1. tetragonal Ti2CrPt2CuAl2 in #115, magnesium-on-titanium substitution (Mg_{Ti}), 1 in 8: PBEsol density of states within about 0.4 eV of the Fermi energy 0.576 states/eV per atom